With PBEsol ΔSCF on r2SCAN+rVV10 geometries, we obtain for a surface O atom (bonded to 3 Hf, and to Ru of the adsorbate; 1.4 Å below the adsorbate-free surface's top heavy atom) beside intact adsorbed RuO4 on hydroxylated monoclinic HfO2(-111), with 2.3 terminal OH, 2.3 bridging OH and 2.3 H2O per nm² (coverage 0.76 per nm²) (remark: its lab check passed, but had no case like this; a bond of the surface opens) a binding energy E_b of the oxygen 1s level with respect to the vacuum level of the surface without adsorbates (calibrated to one measured line) of 535.23 eV and a ΔBE(O 1s) vs. the substrate peak of 0.34 eV.